First-principles data

Within DFT-r2SCAN, Cd2SiAs4 (Pnma) is found to have a B/G of 2.27, a longitudinal sound velocity vL of 3.90 km s⁻¹, a transverse speed of sound of 2.06 km s⁻¹, a Debye sound velocity vD of 2.30 km s⁻¹, a T_Debye of 236 K and an amorphous limit of the lattice thermal conductivity of 0.53 W m-1 K-1. AuAsF₆ (F-43m) was studied in r2SCAN shifted to the HSE06 gap, where its long-wavelength index of refraction equals 1.53, its high-frequency relative permittivity equals 2.34, its refractive index at 589 nm equals 1.55, its Abbe's number equals 38, its threshold energy for direct absorption of 1 per micrometer equals 3.76 eV and its calculated excess of the optical onset over the energy gap equals 0.67 eV. CaIn15Sn4 (P4/mmm) was studied in DFT-r2SCAN, where its L* equals 95, its CIE 1976 a* coordinate equals 0.00, its CIE b* equals 0.00 and its CIELAB chroma C* equals 0.00. Within DFT-r2SCAN, rubidium dimolybdate (Rb₂Mo₂O₇) (P-1) is found to have a CBM effective mass of 8.70 m0. Within DFT-r2SCAN, RbHTeOF₄ (C2/c) is found to have an electric field gradient Vzz at Rb of 2.69 ×10²¹ V/m², an EFG asymmetry parameter η at the Rb site of 0.65, a Rb NQCC (absolute value) of 8.68 MHz, a highest Rb NQR frequency of 4.63 MHz, an electric field gradient Vzz at H of 3.36 ×10²¹ V/m² and an EFG asymmetry parameter η at the H site of 0.12. Ti₃Rh₄Zn (P4/mmm) was studied in DFT-r2SCAN, where its product of resistivity and electron mean free path along the least favourable axis equals 25.7 ×10⁻¹⁶ Ω m². Within DFT-r2SCAN, CaAg₄F₆ (P1) is found to have a C24 of -7.9 GPa, a C25 of -3.5 GPa, a C26 of 3.5 GPa, a C34 of -8.9 GPa, a C35 of -0.9 GPa and a C36 of -5.4 GPa. Within r2SCAN+rVV10, Cs₈Sb₂Se (Immm) is found to have a CBM effective mass of 0.31 m0.